Simulation summary

Compound & Space group & System & Functional & Remark & Result \\
\hline
monoclinic Au3CuMg & C2/c & - & r²SCAN+SOC & - & density of states within about 0.4 eV of the Fermi level 0.288 states/eV per atom \\
tetragonal CoFe3 & I4/mmm & neutral cobalt vacancy (VCo), 32-atom cell & SCAN+rVV10 & - & density of states within about 0.4 eV of the Fermi level 0.601 states/eV per atom; spin polarisation near the Fermi level -50.31 %; net spin moment of the cell 76.56 μB; largest spin moment on one atom 2.841 μB \\
Fe3PtNi4 & P-1 & - & r²SCAN & - & density of states within about 0.4 eV of the Fermi level 0.610 states/eV per atom; spin polarisation near the Fermi level -53.64 %; largest spin moment on one atom 3.132 μB \\
tetragonal AgCa4Mg & P4/mmm & neutral silver self-interstitial (Ag(i)), 24-atom cell & r²SCAN & - & density of states within about 0.4 eV of the Fermi level 0.801 states/eV per atom \\
4H-NbSe2 & P-6m2 & Al substituting for Nb (site 3 of 3), 1 in 12 & HSE06+D3(BJ) & - & density of states within about 0.4 eV of the Fermi level 0.552 states/eV per atom \\
monoclinic BMg2 & C2/m & carbon-on-boron substitution (CB), 1 in 18 & r²SCAN & - & density of states within about 0.4 eV of the Fermi level 0.280 states/eV per atom \\
ZrAu6Ag & C2/m & - & r²SCAN+SOC & - & density of states within about 0.4 eV of the Fermi level 0.383 states/eV per atom \\
triclinic Mo5Nb5Si6 & P1 & neutral silicon vacancy (VSi) (site 4 of 5), 32-atom cell & r²SCAN & - & density of states within about 0.4 eV of the Fermi level 0.574 states/eV per atom \\
Hf4ZnN2 & P21/m & neutral N interstitial, 28-atom cell & GGA-PBEsol & - & density of states within about 0.4 eV of the Fermi level 0.298 states/eV per atom \\
Ti3NbCo8Al4 & Pm-3m & - & GGA-PBEsol & - & density of states within about 0.4 eV of the Fermi level 0.604 states/eV per atom; spin polarisation near the Fermi level 34.86 %; largest spin moment on one atom 0.677 μB; magnetocrystalline anisotropy (positive for an easy axis) 0.000 meV/atom; magnetocrystalline anisotropy per volume (positive for an easy axis) 0.000 MJ/m³; orbital moment of the most magnetic element 0.017 μB \\
tetragonal In5MgSe8 & I-4m2 & neutral selenium self-interstitial (Se(i)), 28-atom cell & HSE06 & - & density of states within about 0.4 eV of the Fermi level 0.052 states/eV per atom \\
tetragonal BaCaO6Ta2 & P4/mmm & neutral oxygen vacancy (VO) (6-fold site), 30-atom cell & r²SCAN & - & density of states within about 0.4 eV of the Fermi level 0.242 states/eV per atom \\
monoclinic GaNi8Pt2 & C2/m & - & mTASK & - & density of states within about 0.4 eV of the Fermi level 0.921 states/eV per atom; spin polarisation near the Fermi level -66.83 %; largest spin moment on one atom 0.801 μB \\
YZr3Al8 & R3m & neutral Zr vacancy (next to 12 Al, 3 Y and 1 Zr), 36-atom cell & HSE06 & - & density of states within about 0.4 eV of the Fermi level 0.250 states/eV per atom \\
hexagonal Hf6In2Pd & P-62m & neutral indium on the hafnium site (InHf) (13-fold site), 27-atom cell & r²SCAN & - & density of states within about 0.4 eV of the Fermi level 0.744 states/eV per atom \\
Sn5SiGe6 & P1 & - & HSE06 & - & density of states within about 0.4 eV of the Fermi level 0.052 states/eV per atom \\
Sr3Zn2Sn2 & Immm & neutral Sn interstitial, 35-atom cell & MS0 & - & density of states within about 0.4 eV of the Fermi level 0.443 states/eV per atom \\
IrRh5Sn8 & P-1 & - & GGA-PBEsol & - & density of states within about 0.4 eV of the Fermi level 0.542 states/eV per atom; energy of mixing from Rh3Sn4 and Ir3Sn4 in the C2/m structure -1.768 meV/atom \\
1T-tantalum(IV) sulfide & - & lead-on-tantalum substitution (PbTa), 1 in 18 & rVV10 & doubtful: the cells may differ in a second way, such as a distortion that only some of them made, so their differences needn't come from the stated change & density of states within about 0.4 eV of the Fermi level 0.443 states/eV per atom \\
ZrTi5C6 & P4/mmm & neutral Zr vacancy, 48-atom cell & HISS & - & density of states within about 0.4 eV of the Fermi level 0.128 states/eV per atom \\
Hf2Ti3Nb3C4 & P3m1 & P substituting for C (site 3 of 4), 1 in 16 & r²SCAN & - & density of states within about 0.4 eV of the Fermi level 0.629 states/eV per atom \\
orthorhombic AsGe2La4Ni4P & Imm2 & - & BEEF-vdW & - & density of states within about 0.4 eV of the Fermi level 0.693 states/eV per atom \\
rhombohedral AsCuGeTe & R3m & neutral germanium vacancy (VGe), 28-atom cell & r²SCAN+SOC & - & density of states within about 0.4 eV of the Fermi level 0.350 states/eV per atom \\
Mn4AuC2As & P-6m2 & - & r²SCAN+rVV10 & - & density of states within about 0.4 eV of the Fermi level 0.429 states/eV per atom; spin polarisation near the Fermi level -14.66 %; largest spin moment on one atom 2.735 μB \\